Calculated properties

- Ca$_2$Pt$_2$Au (space group Immm): r2SCAN calculated electronic band gap E$_g$ with SOC included 0.00 eV
- Li$_2$Pb$_3$NpS$_6$ (space group C2/m): r2SCAN magnitude of m$_s$(Np) with SOC 2.80 μB
- Cu5FeS4 (space group Pm): r2SCAN g(E$_F$) 0.090 per eV per atom
- W$_2$C (space group Pbcn): r2SCAN reflectivity for light of wavelength 450 nm 52 %, reflectivity for light of wavelength 550 nm 50 %, reflectivity for light of wavelength 633 nm 56 %, reflectivity for light of wavelength 650 nm 58 %
- Sm$_2$Ru$_3$Ge$_5$ (space group Ibam): r2SCAN absorptive part of the interband relative permittivity at 0.5 eV 35, absorptive part of the interband relative permittivity at 0.75 eV 34, absorptive part of the interband relative permittivity at 1 eV 27, absorptive part of the interband relative permittivity at 1.25 eV 22, absorptive part of the interband relative permittivity at 1.5 eV 18, absorptive part of the interband relative permittivity at 2 eV 16
- C$_{11}$H$_{14}$Cl$_3$NO$_3$ (space group P2$_1$): r2SCAN+rVV10 average QTAIM atomic volume of C 9.5 Å3, average QTAIM atomic volume of H 5.6 Å3, average QTAIM atomic volume of O 17.5 Å3, average QTAIM atomic volume of N 13.2 Å3, average QTAIM atomic volume of Cl 29.2 Å3
- ScNiPt6 (space group P4/mmm): r2SCAN shear modulus 91.6 GPa, elastic modulus 242 GPa, negative ratio of transverse to axial strain 0.32, mass per unit volume 17.5 g/cm³, bulk modulus B 226 GPa, universal anisotropy index A^U 0.30
- Ca$_3$Ga$_3$Ge$_3$O$_{14}$ (space group P321): r2SCAN g(E$_F$) 0.32 per eV per atom
- UAg₂Sr₂Se₅ (space group C2/m): r2SCAN+rVV10 effective mass of holes in the b direction 0.57 mₑ, hole effective mass along the a axis 7.6 mₑ
- YCuSi2 (space group Cmcm): r2SCAN incompressibility 114 GPa
- Ga2AlSn (space group R-3m): r2SCAN bare plasma frequency ω$_{pl}$ 9.49 eV, root-mean-square Fermi velocity 13.3 ×10⁵ m/s, figure of merit ρ$_{0λ}$ 7.67 ×10⁻¹⁶ Ω m², smallest intraband plasma frequency 8.20 eV, maximum plasma frequency 10.08 eV, resistivity scaling figure of merit ρλ for the best axis 6.96 ×10⁻¹⁶ Ω m²
- PrNi$_2$In (space group Pmma): r2SCAN mean atomic volume 18.9 Å³ per atom
- Rb2NaPbF6 (space group I4/m): r2SCAN magnetic moment per atom 0.00 Bohr magnetons per atom
- Rb$_2$Li$_2$NpSe$_4$ (space group C2/m): r2SCAN+rVV10 effective mass of holes in the b direction 1.3 mₑ, hole eff. mass (19° from a) 3.1 mₑ, m$_h$* (19° from c*) 8.2 mₑ
- CaZnSbF (space group P4/nmm): r2SCAN energy separation between the two highest valence bands 0.00 eV
- Sr$_2$Ni$_{12}$Ge$_7$ (space group P$\bar{6}$): r2SCAN N_4d(E$_F$) of Sr in states/(eV·Sr atom) 0.52, N_3d(E$_F$) of Ni in states/(eV·Ni atom) 0.66, N_4s(E$_F$) of Ge in states/(eV·Ge atom) 0.062, N_4p(E$_F$) of Ge in states/(eV·Ge atom) 0.41